Rh migration by the interstitial mechanism in TiN [Fm-3m] was studied in PBEsol on r²SCAN geometries (remark: not checked against measurements), where its migration energy for three-dimensional diffusion equals 0.54 eV and its solution energy at the highest saddle point, relative to bulk Rh equals 10.09 eV.
diffusion of the pair of substitutional S and a vacancy on Si sites along the Σ11 (113)[1-10] symmetric tilt grain boundary in fluorite NiSi2 was studied in r2SCAN (remark: not checked against measurements), where its migration barrier along [1$\bar{1}$0] equals 1.76 eV, its migration barrier along [33$\bar{2}$] equals 2.98 eV, its migration barrier along the easiest direction, referenced to bulk equals 0.20 eV and its migration barrier in the easiest direction minus the bulk's, plus the segregation energy equals -1.18 eV.